Q: What does DFT-PBEsol give for BeCdZn2O4 [R3m, rhombohedral] (remark: without LO-TO splitting)?
A: The highest optical phonon frequency at Γ is 919 cm⁻¹.

Task: estimate the PET-OMat-S (machine-learned potential) result for KRhSe2 [P-3m1] (remark: without LO-TO splitting).
Answer: highest optical phonon frequency at Γ 223 cm⁻¹

Q: What does PET-MAD-S 1.6 (machine-learned potential) give for YAg2Ga2 [I4/mmm, tetragonal] (remark: without LO-TO splitting)?
A: The highest optical phonon frequency at Γ is 260 cm⁻¹.

Q: What does DFT-PBEsol give for Cu2ZnSnS3Se [P1, triclinic] (-1% uniaxial strain parallel to [010]) (remark: without LO-TO splitting)?
A: The highest optical phonon frequency at Γ is 329 cm⁻¹.

Task: estimate the DFT-PBEsol result for zinc aluminum selenide (ZnAl2Se4) [I-42m, tetragonal] (+2% biaxial strain parallel to (110), zero out-of-plane strain) (remark: without LO-TO splitting).
Answer: highest optical phonon frequency at Γ 395 cm⁻¹

Task: estimate the DFT-HSE06 result for Ag2ZnSnS4 [I-42m] (+1.5% biaxial strain in the (001) plane, other dimensions held) (remark: without LO-TO splitting).
Answer: highest optical phonon frequency at Γ 332 cm⁻¹

Task: estimate the PET-MAD-S 1.6 (machine-learned potential) result for MgTi2O4 [Fd-3m] (remark: without LO-TO splitting).
Answer: highest optical phonon frequency at Γ 615 cm⁻¹

Q: What does PET-OMAD-S (machine-learned potential) give for Rb2InBiI6 [R3, rhombohedral] (at 3 GPa) (remark: without LO-TO splitting)?
A: The highest optical phonon frequency at Γ is 130 cm⁻¹.

Q: What does DFT-HSE06 give for Na2PdO2 [R-3m] (remark: without LO-TO splitting)?
A: The highest optical phonon frequency at Γ is 370 cm⁻¹.

Task: estimate the r2SCAN+D3(BJ) result for Sn3PtS6Se2 [P3m1, trigonal] (-2.4% uniaxial strain parallel to [11-20]) (remark: without LO-TO splitting).
Answer: highest optical phonon frequency at Γ 367 cm⁻¹

Task: estimate the r2SCAN+rVV10 result for Sn2GaSbS5 [R3m, rhombohedral] (remark: doubtful: it relaxed to a cell whose proportions differ from the given one's by over 8%; without LO-TO splitting).
Answer: highest optical phonon frequency at Γ 330 cm⁻¹

Task: estimate the SevenNet-0 (machine-learned potential) result for L12 CrPd3 [Pm-3m, cubic] ([110], [001] shear strain component = +6.75%) (remark: not the ground state; without LO-TO splitting).
Answer: highest optical phonon frequency at Γ 201 cm⁻¹

Q: What does DFT-PBEsol give for In3GaAsSb3 [R3m] (remark: without LO-TO splitting)?
A: The highest optical phonon frequency at Γ is 208 cm⁻¹.

Q: What does DFT-HSE06 give for cadmium polonide (CdPo) [F-43m, cubic] (remark: without LO-TO splitting)?
A: The highest optical phonon frequency at Γ is 119 cm⁻¹.

Q: What does r2SCAN+D3(BJ) give for ScInS3 [P21/m] (+1.5% uniaxial strain along [010]) (remark: without LO-TO splitting)?
A: The highest optical phonon frequency at Γ is 386 cm⁻¹.

Q: What does DFT-r2SCAN give for BaCrF6 [R-3m] (+1% biaxial strain in the (0001) plane) (remark: without LO-TO splitting)?
A: The highest optical phonon frequency at Γ is 612 cm⁻¹.